DFT results

VASP (PBEsol) gives −0.25%-strained Si containing 3×10¹⁶ Ga atoms/cm³ (remark: the next with an even envelope) a splitting ΔE to the next level of 10.4 meV. r²SCAN predicts that Pd2Ga3 [#164] has a formation energy of -0.54 eV/atom. r²SCAN predicts that Tl2MoO4 [#5] has a formation energy of -1.68 eV/atom. r²SCAN predicts that La3BiO4I4 [#25] has a crystallographic density D_x of 6.10 g/cm^3, an energy above the convex hull of competing phases of 6 meV/atom and a cohesive energy per atom of 5.09 eV/atom.